Calculated properties

formula; case; functional; remark; binding energy (positive if bound) relative to interstitial H 7.3 Å into the bixbyite In2O3 (Fermi level at the VBM of bixbyite In2O3) [eV]; binding energy (positive if bound) relative to interstitial H 7.3 Å into the bixbyite In2O3 (Fermi level at mid-gap of bixbyite In2O3) [eV]; binding energy (positive if bound) relative to interstitial H 7.3 Å into the bixbyite In2O3 (Fermi level at the CBM of bixbyite In2O3) [eV]
near-interface Al_In after H addition in a stack of amorphous Al2O3 on (001)-oriented bixbyite In2O3; at a depth of 3.7 Å from interface 1 in bixbyite In2O3; r²SCAN; "one site in one model; not checked against measurements"; 0.14; 0.14; 0.14